1. tetragonal ordered Ge0.25Si0.75 in P-4m2, lithium substituting for silicon, ordered alloy, 2g site coordinated by 2 Si and 2 Ge, mean distance 2.38 Å: DD-RSH-CAM (remark: this charge state isn't settled) distance from the Li atom to its nearest neighbour, Si (charge +1) 2.48 Å, displacement of the Li atom from the lattice site (charge +1) 0.46 Å